DFT results

scalar-relativistic LDA gives a free pair of neutral beryllium and yttrium atoms (state: lowest found, energy reference: free atoms) (remark: not checked against measurements) a pair potential V(r) at r = 0.1 Å of 10726.0 eV, a pair potential V(r) at r = 0.125 Å of 7406.7 eV, a pair potential V(r) at r = 0.15 Å of 5350.8 eV, a pair potential V(r) at r = 0.2 Å of 3097.1 eV, a pair potential V(r) at r = 0.25 Å of 1997.9 eV and a pair potential V(r) at r = 0.3 Å of 1379.0 eV.